DFT results

With RPBE//r²SCAN+rVV10, we obtain for the etch step (*O)2SiF(OH) + HF(g) + NH3(g) → (*O)2SiF2 + H2O(g) + NH3(g) (HF replacing OH, with NH3 as the proton's relay) on α-quartz SiO2(0001) with 9.7 geminal silanols per nm² (1.44 nm² cell) (remark: r2SCAN+rVV10 missed its lab check on barriers; a higher saddle may lie on the way; a lower adsorbed state, with the proton already passed, may exist; a proton is already shared or passed in the adsorbed state; the saddle covers only a later part of the step; the saddle may be that of another motion) an activation energy from the adsorbed state of 0.55 eV and a largest forward energy span between any two states of the reaction profile, including desorption of 0.80 eV.
Calculations on the reaction Si2H6(g) + H* → Si2H5* + H2(g) (exchange with a surface group; the molecule's Si atom gives one of its own H atoms to the leaving group, and takes the surface's) at a surface Ge atom next to Ge on H/Si(001)-(2×1) (A = 2.36 nm² per surface cell) with ωB97M-V//r²SCAN+rVV10 (remark: not checked against measurements) yield an activation energy from the adsorbed state of 2.34 eV, an apparent activation energy (TS relative to the separated reactants) of 1.84 eV, a reverse reaction barrier relative to the adsorbed product state of 2.36 eV and a maximum uphill energy along the full pathway through desorption, from any state to any later one of 2.34 eV.
Calculations on the etch step (*N)2(*NH)Ti(NH2) + HF(g) + H2O(g) → (*N)2(*NH)TiF + H2O(g) + NH3(g) (HF replacing NH2, with H2O as the proton's relay; Ti in place of the reacting Si atom) on (0001)-oriented β-Si3N4 covered by NH2 and NH species at respective areal densities of 6.0 and 6.0 per nm² (simulation cell of 1.50 nm²) with RPBE//r²SCAN+rVV10 (remark: r2SCAN+rVV10 missed its lab check on barriers) yield an activation energy from the adsorbed state of -0.03 eV, an E(TS) − E(separated reactants) of -0.76 eV, a reverse barrier from an intermediate of 0.55 eV and a largest forward energy span between any two states of the reaction profile, including desorption of 0.20 eV.
Calculations on the reaction C3H7Si* → C3H7* + Si* at a full inhibitor layer of trichloro(propyl)silane (bound by Si(nPr)Cl3 → SiC3H7* + 3 Cl*; 1.3 per nm²) on bare W(110) (1.48 nm² cell) with RPBE//r²SCAN+rVV10 (remark: r2SCAN+rVV10 missed its lab check on layers' densities and losses) yield an activation energy E_a of 1.91 eV.